{"compound": "trigonal Cd2F9Fr3K", "space_group": "P-3m1, No. 164", "method": "r2SCAN", "total spin moment M_spin with spin–orbit coupling (SOC) [μB per formula unit]": 1.00}
{"compound": "Y4PtAl3", "space_group": "Pmm2", "method": "r2SCAN", "total spin moment M_spin with spin–orbit coupling (SOC) [μB per formula unit]": 0.50}
{"compound": "tetragonal As3La2Rh4Sb", "space_group": "P-4m2, No. 115", "method": "r2SCAN", "total spin moment M_spin with spin–orbit coupling (SOC) [μB per formula unit]": 0.80}
{"compound": "monoclinic AuMg2Sr8", "space_group": "C2/m, No. 12", "method": "r2SCAN", "total spin moment M_spin with spin–orbit coupling (SOC) [μB per formula unit]": 1.33}
{"compound": "hexagonal AgSc6Te2", "space_group": "P-62m, No. 189", "method": "r2SCAN", "total spin moment M_spin with spin–orbit coupling (SOC) [μB per formula unit]": 0.11}
{"compound": "orthorhombic AuB2Y2", "space_group": "Cmmm, No. 65", "method": "r2SCAN", "total spin moment M_spin with spin–orbit coupling (SOC) [μB per formula unit]": 0.42}
{"compound": "monoclinic Na2Np3RbS8", "space_group": "Cm, No. 8", "method": "r2SCAN+rVV10", "total spin moment M_spin with spin–orbit coupling (SOC) [μB per formula unit]": 7.64}
{"compound": "Y6Rh2Bi", "space_group": "Immm", "method": "r2SCAN", "total spin moment M_spin with spin–orbit coupling (SOC) [μB per formula unit]": 0.38}
{"compound": "monoclinic Ba3Sn2Zn4", "space_group": "C2/m, No. 12", "method": "r2SCAN", "total spin moment M_spin with spin–orbit coupling (SOC) [μB per formula unit]": 0.67}
{"compound": "Y3Ir2Si2", "space_group": "Pbcm", "method": "r2SCAN", "total spin moment M_spin with spin–orbit coupling (SOC) [μB per formula unit]": 0.48}
{"compound": "orthorhombic AlTaV6", "space_group": "Amm2, No. 38", "method": "r2SCAN", "total spin moment M_spin with spin–orbit coupling (SOC) [μB per formula unit]": 0.11}
{"compound": "hexagonal GeTe2Ti6", "space_group": "P-62m, No. 189", "method": "r2SCAN", "total spin moment M_spin with spin–orbit coupling (SOC) [μB per formula unit]": 2.48}
{"compound": "tetragonal IrRu4V5", "space_group": "P4/mmm, No. 123", "method": "r2SCAN", "total spin moment M_spin with spin–orbit coupling (SOC) [μB per formula unit]": 2.00}
{"compound": "orthorhombic AgIrSc3", "space_group": "Cmcm, No. 63", "method": "r2SCAN", "total spin moment M_spin with spin–orbit coupling (SOC) [μB per formula unit]": 1.22}
{"compound": "monoclinic AuLa5", "space_group": "Cm, No. 8", "method": "r2SCAN", "total spin moment M_spin with spin–orbit coupling (SOC) [μB per formula unit]": 0.22}
{"compound": "hexagonal Bi2CuY6", "space_group": "P-62m, No. 189", "method": "r2SCAN+rVV10", "total spin moment M_spin with spin–orbit coupling (SOC) [μB per formula unit]": 5.41}
{"compound": "hexagonal SbTe3Ti3", "space_group": "P63/m, No. 176", "method": "r2SCAN+rVV10", "total spin moment M_spin with spin–orbit coupling (SOC) [μB per formula unit]": 0.97}
{"compound": "Ba4RhAuCl2", "space_group": "P2/m", "method": "r2SCAN+rVV10", "total spin moment M_spin with spin–orbit coupling (SOC) [μB per formula unit]": 0.55}
{"compound": "cubic Al16Ir7Sc6", "space_group": "Fm-3m, No. 225", "method": "r2SCAN", "total spin moment M_spin with spin–orbit coupling (SOC) [μB per formula unit]": 0.77}
{"compound": "cubic Hf2IrMo", "space_group": "Fm-3m, No. 225", "method": "r2SCAN", "total spin moment M_spin with spin–orbit coupling (SOC) [μB per formula unit]": 0.07}
{"compound": "orthorhombic Bi2Ge2La5", "space_group": "Cmce, No. 64", "method": "r2SCAN+rVV10", "total spin moment M_spin with spin–orbit coupling (SOC) [μB per formula unit]": 0.78}
{"compound": "Ba7Au2In2", "space_group": "Cmmm", "method": "r2SCAN", "total spin moment M_spin with spin–orbit coupling (SOC) [μB per formula unit]": 0.49}
{"compound": "orthorhombic Al2V5W", "space_group": "Pbam, No. 55", "method": "r2SCAN", "total spin moment M_spin with spin–orbit coupling (SOC) [μB per formula unit]": 0.71}
{"compound": "tetragonal Bi3La2Rh4Sb", "space_group": "P-4m2, No. 115", "method": "r2SCAN", "total spin moment M_spin with spin–orbit coupling (SOC) [μB per formula unit]": 0.92}
{"compound": "Sc2HfZn5", "space_group": "I4/mmm", "method": "r2SCAN", "total spin moment M_spin with spin–orbit coupling (SOC) [μB per formula unit]": 0.39}
{"compound": "Rb2CaNp3O12", "space_group": "C2/m", "method": "r2SCAN", "total spin moment M_spin with spin–orbit coupling (SOC) [μB per formula unit]": 0.89}
{"compound": "orthorhombic AuLa3", "space_group": "Pnma, No. 62", "method": "r2SCAN", "total spin moment M_spin with spin–orbit coupling (SOC) [μB per formula unit]": 0.55}
{"compound": "Ba4SbTe2", "space_group": "I41/amd", "method": "r2SCAN+rVV10", "total spin moment M_spin with spin–orbit coupling (SOC) [μB per formula unit]": 0.94}
{"compound": "monoclinic Hf4SnV", "space_group": "C2/c, No. 15", "method": "r2SCAN", "total spin moment M_spin with spin–orbit coupling (SOC) [μB per formula unit]": 0.20}
{"compound": "triclinic NaO25P2W7", "space_group": "P1, No. 1", "method": "r2SCAN+U", "total spin moment M_spin with spin–orbit coupling (SOC) [μB per formula unit]": 0.18}
{"compound": "tetragonal Ni9Sb2W", "space_group": "P4/mmm, No. 123", "method": "r2SCAN", "total spin moment M_spin with spin–orbit coupling (SOC) [μB per formula unit]": 1.62}
{"compound": "triclinic Co2LiO6Te", "space_group": "P1, No. 1", "method": "r2SCAN+U", "total spin moment M_spin with spin–orbit coupling (SOC) [μB per formula unit]": 1.00}